HSE predicts that Y on Al's site next to interstitial H in alpha-Al2O3 (R-3c) (charge 0, spin 1/2, about C1 symmetry, nucleus: O with 3 Al at 1.87 to 1.94 Å, 1 H at 2.03 Å and 1 Y at 2.29 Å, 2.03 Å from the atom with the most spin) (remark: this charge is never the stable one) has a principal ¹⁷O hyperfine value (smallest in size) of -35.1 MHz, a principal ¹⁷O hyperfine value (middle in size) of -35.2 MHz, a principal ¹⁷O hyperfine value (largest in size) of -70.9 MHz and a core-polarization part of the isotropic ¹⁷O hyperfine coupling of 9.04 MHz. HSE predicts that the niobium–silicon complex (Nb$_\text{Hf}$–Si$_\text{Hf}$) in baddeleyite-type HfO$_{2}$ (charge -2, spin 1/2, about C1 symmetry, nucleus: O with 3 Hf at 2.07 to 2.13 Å, 3.94 Å from the atom with the most spin) (remark: may be spin-contaminated) has a principal ¹⁷O hyperfine value (smallest in size) of 37.0 MHz, a principal ¹⁷O hyperfine value (middle in size) of 37.6 MHz, a principal ¹⁷O hyperfine value (largest in size) of 50.6 MHz and a core-polarization part of the isotropic ¹⁷O hyperfine coupling of -2.63 MHz. HSE gives the hafnium–lanthanum complex (Hf$_\text{Zr}$–La$_\text{Zr}$) in baddeleyite (ZrO$_{2}$) (charge 0, spin 1/2, about C1 symmetry, nucleus: O with 1 O at 2.11 Å, 3 Zr at 2.21 to 2.25 Å and 1 Hf at 2.50 Å, 2.11 Å from the atom with the most spin) (remark: a lower, rearranged state exists) a principal ¹⁷O hyperfine value (smallest in size) of 1.27 MHz, a principal ¹⁷O hyperfine value (middle in size) of 2.21 MHz, a principal ¹⁷O hyperfine value (largest in size) of -227 MHz and a core-polarization part of the isotropic ¹⁷O hyperfine coupling of 65.6 MHz.